Calculated properties

crystal	space group	case	functional	remark	Seebeck coefficient S at T = 600 K and doping concentration 1e+18 cm⁻³ [μV/K]	Seebeck coefficient S at T = 600 K and doping concentration 1e+19 cm⁻³ [μV/K]	Seebeck coefficient S at T = 600 K and doping concentration 1e+20 cm⁻³ [μV/K]	Seebeck coefficient S at T = 600 K and doping concentration 1e+21 cm⁻³ [μV/K]
Ga8As7N	F-43m	conduction electrons	r2SCAN + SOC	The undoped crystal's own electrons and holes change the coefficient by 10 μV/K or more up to 10²⁰ per cm³ at 300 K, up to 10²⁰ at 600 K and up to 10²⁰ at 900 K, and the second set's often at heavier doping and lower temperature too. Those values, of which some even have their sign reversed, hang on the overlap, and on giving electrons and holes the same relaxation time. r2SCAN can close a real gap. HSE06 gives these bands no gap	-10	-14	-44	-25